First-principles data

BiGaAl2O6 (C2/c), (001) surface, ending in O over O and Al, from the bulk band edges | hybrid DFT (HSE06) | CBM depth below vacuum: 3.13 eV
(311)-oriented Ta2O5 surface (#12), half a plane of O termination above Ta, half a plane of O and O | DFT (r2SCAN) | half the trace of the surface stress tensor (tensile positive): -1.4 N/m
Cu5Sn2S7 (#5), Cu and Sn on each other's sites, charge: 0 | DFT (r2SCAN) | site-exchange energy for two neighboring atoms: 1.02 eV
Ti2Si (I4/mcm), neutral Ti vacancy, Ti-rich | DFT (r2SCAN) | E_f: 4.08 eV
Ti2O3 (Immm), (101) surface, ending in Ti over O | r2SCAN+U | sphere-integrated magnetisation of the outermost titanium atoms: 0.59 Bohr magnetons
Ba2Si3O8 (#14), P atom occupying a Si lattice site, site 4e at 0.15 0.18 0.39, in the growth that favours it most | r2SCAN with HSE06 band edges (remark: further charges may be stable) | charge-state +1 formation energy (EF at the VB maximum): -3.00 eV | charge-state -1 formation energy (EF at the VB maximum): 6.80 eV
(0001)-oriented Sc2MgZn3 surface (#164), half a plane of Mg termination above Zn | DFT (r2SCAN) | surface formation energy: 1.35 J/m²
(10-17)-oriented TlGdTe2 surface (#166), half a plane of Tl termination above Te, from the bulk band edges | hybrid DFT (HSE06) | VBM depth below vacuum: 3.94 eV